Computed values

Calculations on hydrogen in an interstitial position in monoclinic zirconia (charge 0, spin 1/2, about C1 symmetry, nucleus: Zr with 7 O at 2.05 to 2.30 Å, 5.71 Å from the atom with the most spin) with r²SCAN on HSE06 geometries (remark: hardly checked against measurements for such a metal; this charge is never the stable one; the orbital term is left out, and may be large; the isotropic part lacks core polarization; in a test radical the isotropic part was over 25% off the all-electron value) yield a ⁹¹Zr dipolar hyperfine term T (A∥ = a_iso + 2T) of 0.45 MHz.